Simulation summary

- gaseous Pd(MeCp)2: PBE0-D3(BJ) (remark: a ground state's spin is unsure) permanent electric dipole moment 0.73 D, E_HOMO -4.43 eV, computed ε_LUMO − ε_HOMO 2.74 eV, zero point energy 578.8 kJ/mol, S°(298 K) 497 J/(mol K), harmonic vibrational frequency of the most intense IR band 767 cm-1
- MoO2Cl2 adsorbed on bare bixbyite In2O3(111), coverage 0.56 per nm², intact: r2SCAN+rVV10 (remark: at best metastable, as a reacted form is lower in r2SCAN+rVV10) net QTAIM charge of the adsorbate -0.19 e, ΔE_vac on adsorption 0.43 eV